Ca2MgHgS4 (I-42m, #121) | HSE06 hybrid DFT | calculated energy gap: 2.97 eV